short-circuited SrNbO3/PbTiO3/SrNbO3 (001) capacitor with a tetragonal P4mm film and SrO-terminated electrodes, 17 cation planes thick, ending in TiO2, cubic perovskite SrNbO3 strained to fit the film, abrupt single-domain model, at the interface that the polarization points toward by r²SCAN+rVV10 (remark: not checked against measurements) => out-of-plane separation Δz between the film's outermost cations and the electrode's terminating plane 1.93 Å, intralayer buckling of the electrode's 1st layer 0.16 Å, net Bader charge on the half of the electrode adjacent to the interface 2.17 e/nm², average atoms-in-molecules (AIM) charge q(O) of the film's outermost oxygen -1.31 e, maximum height of the film's O atoms above its outermost cation plane 0.04 Å
zero-bias junction of FE Hf0.5Zr0.5O2(001) (Pca2_1) with Ti-terminated TiN(111) on both sides, 8 cation planes thick, ordered alloy, rock-salt TiN strained to fit the film, abrupt single-domain model, polarization counted from cubic fluorite, with 1 O added for each outermost cation at its top interface, polarized toward the top interface, at the interface that the polarization points toward by r²SCAN+rVV10 (remark: not checked against measurements; the film reconstructed here) => out-of-plane separation Δz between the film's outermost cations and the electrode's terminating plane 2.76 Å, intralayer buckling of the electrode's 1st layer 0.29 Å, net Bader charge on the half of the electrode adjacent to the interface 9.37 e/nm², average atoms-in-molecules (AIM) charge q(O) of the film's outermost oxygen -1.33 e, maximum height of the film's O atoms above its outermost cation plane 1.59 Å
polar o-phase (Pca21) Hf0.5Zr0.5O2 (001) layer between two grounded Ni (001) contacts, 8 cation planes thick, ordered alloy, fcc Ni strained to fit the film, abrupt single-domain model, polarization counted from cubic fluorite, at the interface that the polarization points away from by r²SCAN+rVV10 (remark: not checked against measurements) => out-of-plane separation Δz between the film's outermost cations and the electrode's terminating plane 2.76 Å, intralayer buckling of the electrode's 1st layer 0.36 Å, net Bader charge on the half of the electrode adjacent to the interface 2.21 e/nm², mean magnetic moment in the electrode's first plane 0.79 μB, average atoms-in-molecules (AIM) charge q(O) of the film's outermost oxygen -1.22 e, maximum height of the film's O atoms above its outermost cation plane 1.27 Å
a shorted capacitor of wurtzite ZnO (0001) between Ru(0001) electrodes, 8 cation planes thick, hcp Ru strained to fit the film, abrupt single-domain model, at the interface that the polarization points toward by r²SCAN+rVV10 (remark: not checked against measurements) => out-of-plane separation Δz between the film's outermost cations and the electrode's terminating plane 2.39 Å, intralayer buckling of the electrode's 1st layer 0.06 Å, net Bader charge on the half of the electrode adjacent to the interface -0.92 e/nm², average atoms-in-molecules (AIM) charge q(O) of the film's outermost oxygen -1.24 e, maximum height of the film's O atoms above its outermost cation plane -0.72 Å
short-circuited Pd(001)/BaTiO3(001)/Pd(001) capacitor with a tetragonal P4mm film, 17 cation planes thick, ending in BaO, fcc Pd strained to fit the film, abrupt single-domain model, at the interface that the polarization points away from by r²SCAN+rVV10 (remark: not checked against measurements) => out-of-plane separation Δz between the film's outermost cations and the electrode's terminating plane 2.60 Å, intralayer buckling of the electrode's 1st layer 0.46 Å, net Bader charge on the half of the electrode adjacent to the interface 0.13 e/nm², average atoms-in-molecules (AIM) charge q(O) of the film's outermost oxygen -1.22 e, maximum height of the film's O atoms above its outermost cation plane 0.25 Å
CoAl(110)/wz-GaN(0001)/CoAl(110) stack in short circuit, 8 cation planes thick, CsCl-type CoAl strained to fit the film, abrupt single-domain model, at the interface that the polarization points toward by r²SCAN+rVV10 (remark: not checked against measurements) => out-of-plane separation Δz between the film's outermost cations and the electrode's terminating plane 2.37 Å, intralayer buckling of the electrode's 1st layer 0.14 Å, net Bader charge on the half of the electrode adjacent to the interface -0.66 e/nm², average atoms-in-molecules (AIM) charge q(N) of the film's outermost nitrogen -1.58 e, maximum height of the film's N atoms above its outermost cation plane -0.68 Å
MFM capacitor at 0 V (ferroelectric: Pca21 Hf0.5Zr0.5O2 (001), both electrodes: Co-terminated CoSi2 (001)), 8 cation planes thick, ordered alloy, fluorite-type CoSi2 strained to fit the film, abrupt single-domain model, polarization counted from cubic fluorite, at the interface that the polarization points away from by r²SCAN+rVV10 (remark: not checked against measurements; the electrode is strained by up to 5.1%) => out-of-plane separation Δz between the film's outermost cations and the electrode's terminating plane 2.41 Å, intralayer buckling of the electrode's 1st layer 0.00 Å, net Bader charge on the half of the electrode adjacent to the interface 3.01 e/nm², average atoms-in-molecules (AIM) charge q(O) of the film's outermost oxygen -1.25 e, maximum height of the film's O atoms above its outermost cation plane 1.27 Å
Ru(0001)/w-Al0.67Sc0.33N(0001)/Ru(0001) junction in short circuit, 6 cation planes thick, ordered alloy with zigzag chains of the rarer cation, hcp Ru strained to fit the film, abrupt single-domain model, at the interface that the polarization points toward by r²SCAN+rVV10 (remark: not checked against measurements) => out-of-plane separation Δz between the film's outermost cations and the electrode's terminating plane 2.54 Å, intralayer buckling of the electrode's 1st layer 0.17 Å, net Bader charge on the half of the electrode adjacent to the interface -4.26 e/nm², average atoms-in-molecules (AIM) charge q(N) of the film's outermost nitrogen -2.20 e, maximum height of the film's N atoms above its outermost cation plane -0.45 Å